DFT results

## bare ZrN(100), ordered monolayer of the thiol C12H26S (R-SH → RS* + ½ H2, R = dodecyl), 3.82 molecules per nm², 2 per cell
BEEF-vdW on rev-vdW-DF2 geometries results
remark: not checked against measurements
average reaction energy per adsorbate (uncoated surface and gas as reference, negative = favourable): -2.38 eV
work function of the unfunctionalized surface: 2.70 eV

## Pca2₁ Hf0.5Zr0.5O2 with 12.5% La on cation sites, compensated by vacancies on 3.12% of O sites, biaxially strained (0%) (111) film, single Hf14Zr14La4O62 SQS, coherent polarization reversal, O-crossing path through Pbcm (cation planes traversed)
r2SCAN+rVV10 results
remark: includes an atom's hop to another site
cell volume per cation at the saddle point: 34.61 Å3
theoretical E_gap (at the transition state): 3.4 eV

## Mo (Im-3m, No. 229), cleavage through a sheet of Si on Mo sites in the (100) plane, Si areal density 2.52 nm⁻², i.e. 1 per 4 in-plane primitive cells, uncharged cell, interlayer spacing 1.58 Å at the cut
r2SCAN+rVV10 on r2SCAN geometries results
remark: not checked against measurements; r2SCAN probably overstates the clean faces' magnetism
Griffith work of fracture after relaxation (both fracture surfaces together): 6.93 J m-2

## 4H-SiC, complex formed by oxygen incorporated on the carbon sublattice and a hydrogen interstitial defect, k-type C site, M = 1 μB (q = 0), M = 0 μB (q = -1), metastable structure at q = 0
DD-r2SCAN results
remark: one vibration describes it poorly; such barriers missed their lab check, and real ones can be far lower
ΔEb for electron capture, q = 0 (classical, from potential energy curves along the configuration coordinate): 0.68 eV

## MoO2Br2* → MoOBr2* + O* on the Si-terminated tetragonal MoSi2(112) surface with 4.0 N(CH3)2/nm² preadsorbed, in-plane cell area 1.24 nm²
harmonic transition-state theory on RPBE//rev-vdW-DF2 results
remark: the surface itself rearranges; may be too fast, as any rise to the separated fragments isn't counted; the reactant is unbound in this method, so this means little
log₁₀ of the forward rate constant kf (s⁻¹) at 200 °C: 9.8
log₁₀ of the forward rate constant kf (s⁻¹) at 300 °C: 10.3
log₁₀ of the forward rate constant kf (s⁻¹) at 400 °C: 10.7

## amorphous In-Ga-Zn oxide (In:Ga:Zn = 10:1:1), In atom (neighbours O at 2.17, 2.20, 2.21, 2.29 and 2.31 Å; H at 1.81 Å; nearest metal In at 3.36 Å; 1.81 Å from the defect) at interstitial H (charge -1; as H on metal; nearest metals In at 1.8 Å, In at 2.6 Å, In at 2.9 Å, In at 3.0 Å and In at 3.1 Å)
r²SCAN results
remark: such values missed their lab check, which had only other elements; a learned potential made the glass; the structure isn't a minimum in HSE06; usually not the lowest form at this charge
QCC C_Q for In-115: -272 MHz
electric field gradient asymmetry parameter: 0.55

## Ga dangling bond (backed by three As) after Cl addition, near the HfO2/GaAs(110) interface, 0.9 Å into the GaAs from interface 2, lower (110) face of GaAs against HfO2
r²SCAN results
remark: one site in one model; the site was built around H, so may be tight; a lower structure may be missing; the passivant also bonds to other atoms; not checked against measurements
Eb(Cl) at constant q = 0 (vs. free Cl atom, Eb > 0 means bound): 3.77 eV
binding energy relative to an isolated Cl atom (positive if bound) with the Fermi level at the valence band maximum of GaAs: 2.96 eV
Cl binding energy Eb (free-atom reference, positive if bound, EF at GaAs midgap): 3.39 eV
Eb vs. free Cl atom (EF = Ec of GaAs, > 0 if bound): 3.77 eV

## acid–base equilibrium [Au(CH3N5)(OH)(H2O)2]²⁺ ⇌ H⁺ + [Au(CH3N5)(OH)2(H2O)]⁺ in aqueous medium, ligand, in any protonation state: 5-aminotetrazolate
r2SCAN-D4/SMD//B3LYP-D4 with no outer waters and a literature proton hydration energy results
remark: the same calculation in ωB97M-V/SMD missed its lab check; the method's mean absolute error on like measurements is 4.0 log units
pKa (25 °C): -9.1